First-principles data

(1 0 0)-oriented NbWSi₄ surface (space group C2/m, No. 12), thickness t = 16.0 Å
functional: DFT-PBE
remark: doubtful: it includes the strain energy of another functional's geometry
surface energy: 2.13 J/m²

SiSn (space group Amm2)
functional: SevenNet-l3i5 (machine-learned potential)
energy of formation: 0.15 eV per atom

MnCoNi₆ (space group P4/mmm, No. 123)
functional: DFT-PBEsol
energy of formation: -0.03 eV per atom

Y₂AuCuSb₄ (space group P4̄m2, No. 115)
functional: DFT-PBEsol
density of states within about 0.4 eV of the Fermi level: 0.272 states/eV per atom

B₆N₃As₂P (space group P31m, No. 157)
functional: MACE-MPA-0 (machine-learned potential)
bulk modulus: 192 GPa

Na2Zn3Te4 (space group P-43m)
functional: PW91
hole mass (harmonic mean over directions): 0.257 m_e

rocksalt scandium(III) nitride, neutral N vacancy, in the scandium-rich limit, using a cell of 54 atoms
functional: DFT-PBEsol
defect formation energy: -0.77 eV

Cs₃TaO₈ (space group I4̄2m, No. 121), O-site Cl (site 1 of 2), sublattice concentration 1/16
functional: DFT (LDA)
remark: doubtful: it includes the strain energy of another functional's geometry
substitution energy: 0.14 eV

Zr₂NbC₂N (space group P3̄m1, No. 164), Nb-site Ta, sublattice concentration 1/4
functional: PET-OMAD-S (machine-learned potential)
substitution energy: -0.20 eV

Sn₂S₃Se (space group Pmc2₁, No. 26), isolated sheet, 1L
functional: PBE0@PBE
remark: doubtful
ionization potential: 7.12 eV

211 MAX phase vanadium aluminium carbide
functional: PET-OMat-S (machine-learned potential)
volume: 12.0 Å³ per atom

BaIr₂P₂ (space group I4/mmm, No. 139), P-site As, with 10% arsenic
functional: DFT-PBEsol
lattice constant a: 3.950 Å
lattice constant c: 12.54 Å
mean distance from the doped site to its 4 nearest neighbours: 2.491 Å
change in volume per atom: 0.678 %